DFT results

SrCu9Au4 (I4/mcm) by r²SCAN -> ρ_calc 10.92 g/cm^3, energy above the convex hull of competing phases 93 meV atom⁻¹, cohesive energy (E_coh) 3.71 eV/atom, density of states at the Fermi energy 0.31 per eV per atom
Ra4Ba2Hf5TiO18 (Amm2) by r²SCAN -> ρ_calc 9.08 g/cm^3, energy above the convex hull of competing phases 3 meV atom⁻¹, cohesive energy (E_coh) 6.81 eV/atom